{"compound": "initially bare TiN(100), then modified (added F: 2.8 per nm²)", "system": "recoil ejection of TiF from the surface, kick along the outward normal to the group TiF as a whole, which has 5 Ti-N bonds to the surface and whose Ti lies 1.82 Å below the highest atom, 0.71 nm² cell at 0 K, one trajectory after a recoil of 8.526 eV", "method": "r²SCAN molecular dynamics", "TiF kinetic energy perpendicular to the surface at 10.35 fs [eV]": 7.77, "TiF kinetic energy perpendicular to the surface at 22.29 fs [eV]": 5.83, "TiF kinetic energy perpendicular to the surface at 35.94 fs [eV]": 3.57, "TiF kinetic energy perpendicular to the surface at 55.16 fs [eV]": 1.88, "TiF kinetic energy perpendicular to the surface at 77.61 fs [eV]": 1.13, "TiF kinetic energy perpendicular to the surface at 111.3 fs [eV]": 0.60}